First-principles data

ωB97X-D3(BJ) gives the reactant complex of the gas-phase protolysis Co(Me-amd)2 + HCl → Co(Me-amd)Cl + HMe-amd (quartet; HMe-amd: N,N'-dimethylacetamidine, Me-amd: N,N'-dimethylacetamidinate) a Co–N distance (bond broken in the reaction) of 2.04 Å, a Co-N MBO (bond broken on reaction) of 0.95, a H–Cl distance (bond broken in the reaction) of 1.37 Å, a H-Cl MBO (bond broken on reaction) of 0.83, a d(Co–Cl) for the bond formed by the reaction of 3.59 Å and a Co-Cl MBO (bond formed on reaction) of 0.04.